Calculated properties

Pd$_2$Ag$_5$Al (No. 55)
functional: r2SCAN
absorption of a small sphere in water (400 to 700 nm): 30 μm²/μm³
absorption of a small sphere in water (700 to 1350 nm): 2.5 μm²/μm³

Mg$_2$HgSe$_3$ (No. 9)
functional: r²SCAN+rVV10
bulk modulus: 51 GPa

FeAgZn$_6$ (No. 123)
functional: r2SCAN
electrons per atom (filled shells, Fe 3d): 7.0
band centre from the Fermi level (filled shells, Fe 3d): -2.59 eV
electrons per atom (filled shells, Ag 4d): 9.8
band centre from the Fermi level (filled shells, Ag 4d): -5.77 eV
electrons per atom (filled shells, Zn 3d): 10
band centre from the Fermi level (filled shells, Zn 3d): -7.89 eV

RbAgCu$_2$Cl$_4$ (No. 23)
functional: r²SCAN+rVV10
volume: 24.9 Å³/atom

BaHoIO$_6$ (No. 149)
functional: r2SCAN
formation energy: -2.09 eV/atom

W$_2$FeNi$_6$ (No. 12)
functional: r2SCAN
formation energy: 0.06 eV/atom

Pd$_7$Zn$_3$ (No. 12)
functional: r2SCAN
colour CIELAB (L*): 83
colour CIELAB (a*): 0.00
colour CIELAB (b*): 3
colour CIELAB (C*): 3

Ni7As (Fm-3m)
functional: r2SCAN
interband ε2 (3 eV): 11
interband ε2 (5 eV): 7.7

NbBO$_4$ (No. 82)
functional: r²SCAN shifted to the HSE06 gap
onset of direct absorption at 1 per μm: 6.21 eV
computed onset above band gap: 0.14 eV
onset of direct absorption at 10 per μm: 6.23 eV
direct absorption at 589 nm: 0.00 per μm
efficiency of an ideal solar cell 0.5 μm thick by direct absorption: 0.0 %

TlBrF$_2$ (No. 12)
functional: r²SCAN+rVV10
hole mass (at 11° from [101]): 1.0 m_e
hole mass (at 16° from [10−1]): 1.8 m_e
hole mass (along b): 17 m_e

RbCe$_2$Br$_6$ (No. 15)
functional: r²SCAN+U shifted to the HSE06 gap
refractive index at 589 nm (along b): 1.74
refractive index at 589 nm (at 50° from c): 1.76
refractive index at 589 nm (at 24° from a): 1.81

SrCa$_4$Mg (No. 123)
functional: r2SCAN
volume: 41.3 Å³/atom

Ag$_2$MgSnSe$_4$ (No. 82)
functional: r²SCAN+rVV10 shifted to the HSE06 gap
refractive index at long wavelengths: 2.63
electronic permittivity: 6.93
refractive index at 589 nm: 2.96
birefringence at long wavelengths: 0.014
birefringence at 589 nm: 0.101
onset of direct absorption at 1 per μm: 1.44 eV

BaW6O18 (P6mm)
functional: r²SCAN+U
net magnetic moment: 0.02 μB/atom

Sr$_3$Mg$_2$Ga$_9$ (No. 71)
functional: r2SCAN
states at the Fermi level per eV per atom of its element (Sr 4d): 0.37
states at the Fermi level per eV per atom of its element (Ga 4s): 0.071
states at the Fermi level per eV per atom of its element (Ga 4p): 0.28

6H-Ba$_4$Ta$_2$O$_9$ (No. 176)
functional: r2SCAN
elastic constant (C11): 142 GPa
elastic constant (C12): 69.5 GPa
elastic constant (C13): 57.5 GPa
elastic constant (C33): 104 GPa
elastic constant (C44): 35.5 GPa

Sm2SeO6 (P21/c)
functional: r2SCAN
volume: 12.8 Å³/atom

Zr$_2$TaC$_2$ (No. 15)
functional: r2SCAN
mean interband ε2 from 800 to 2500 nm: 25

Sr2MgPd2 (C2/m)
functional: r2SCAN
electrons per atom (filled shells, Pd 4d): 9.7
band centre from the Fermi level (filled shells, Pd 4d): -2.77 eV

Ca3Rh4Al12 (P63/mmc)
functional: r2SCAN
interband ε2 (0.5 eV): 47
interband ε2 (0.75 eV): 45
interband ε2 (1 eV): 32
interband ε2 (1.25 eV): 22
interband ε2 (1.5 eV): 17
interband ε2 (2 eV): 14

Tl2Se (P-3m1)
functional: r²SCAN+rVV10
resistivity times mean free path along worst axis: 567 ×10⁻¹⁶ Ω m²

SrMg$_3$Ag$_2$ (No. 12)
functional: r2SCAN
volume: 24.9 Å³/atom

UFe3B2 (P6/mmm)
functional: r2SCAN
plasma frequency: 4.06 eV
rms Fermi velocity: 3.32 ×10⁵ m/s
resistivity times mean free path: 11.9 ×10⁻¹⁶ Ω m²
lowest plasma frequency: 3.09 eV
highest plasma frequency: 5.51 eV
resistivity times mean free path along best axis: 7.38 ×10⁻¹⁶ Ω m²

melilite-type Na$_2$LiBe$_2$F$_7$
functional: r2SCAN
electron mass (in the ab plane): 0.63 m_e
electron mass (along c): 0.66 m_e